Computed values

CoCuAl2 (Fm-3m, #225), (110) facet, 6.1 Å film by r2SCAN+rVV10 -> work function 4.80 eV
Sc5SeS5 (C2/m, #12) by HSE06 hybrid DFT -> calculated band gap 0.00 eV